First-principles data

Formula; Symmetry; Functional; Formation energy from the elements [eV atom⁻¹]; observed
monoclinic MoO2; -; r2SCAN; -2.11; formation enthalpy = -588.9 kJ/mol, or -2.035 eV/atom (298 K)
cubic ZrW3O8; #221; r2SCAN+U; -2.44; -
Zn2InGaAs2S2; Pm; r2SCAN; -0.64; -
trigonal Mg6Se7; #164; r2SCAN+rVV10; -1.32; -
YBiTe; P3m1; r2SCAN+rVV10; -1.12; -
Hf13Zr4C8; P3m1; r2SCAN; -0.71; -
tetragonal Ag2CdSiTe4; #82; r2SCAN; -0.23; -
(OF2)(PF5); P-1; r2SCAN+rVV10; -1.89; -
hexagonal TaWN2; #194; r2SCAN; -0.77; -
orthorhombic BeSiB2N4; #31; HSE06; -1.18; -
trigonal CaAl2CO2; #164; r2SCAN; -2.02; -
hexagonal CdIn; #194; r2SCAN+rVV10; 0.07; -
trigonal MgTa9MoGa; #158; r2SCAN; 0.01; -
tetragonal Ba3SrZr4O12; #137; r2SCAN; -3.59; -
orthorhombic Sc2Te3; #70; HSE06; -1.45; -
Hf2SiAsTe2; P-4m2; r2SCAN; -0.83; -
ZnSb2O4; P42/mbc; r2SCAN+rVV10; -1.52; -
tetragonal Li3MgSi4; #76; r2SCAN; -0.11; -
(NO)(CO2)(BF4); P-1; r2SCAN+rVV10; -1.84; -
tetragonal K2TlCo8Te8; #123; r2SCAN; -0.21; -
orthorhombic LiAlGe3; #62; HSE06+D3; -0.10; -
Na2YS2; P-3m1; r2SCAN; -1.69; -
HgGa2Ge2Si4Se2; P-3m1; r2SCAN+rVV10; -0.21; -
Nb2Ge; P-62m; r2SCAN; -0.40; -